hexagonal lanthanum nickel silicide (LaNi$_{6}$Si$_{4}$) [P$\bar{6}$m2] by DFT (r2SCAN) -> product of resistivity and electron mean free path along the least favourable axis 20.7 ×10⁻¹⁶ Ω m²
tetragonal calcium nickel silicide (CaNi$_{4}$Si$_{2}$) [P4$_{2}$/mnm] by DFT (r2SCAN) -> product of resistivity and electron mean free path along the least favourable axis 25.9 ×10⁻¹⁶ Ω m²